At the optB88-vdW level, a Hf-for-Zr substitution (Hf_Zr) (next to 12 Cr and 4 Zr) in AlCr8Zr3 in P3m1, No. 156 (1 of 9 replaced) (remark: doubtful: it includes the strain energy of another functional's geometry) shows a substitution energy of -0.19 eV.
According to PET-OMat-S (machine-learned potential), an Au-for-Zn substitution (Au_Zn) in ordered Cd0.75Zn0.25O in Pmn2_1, No. 31 (1 of 4 replaced) has a substitution energy of 4.07 eV.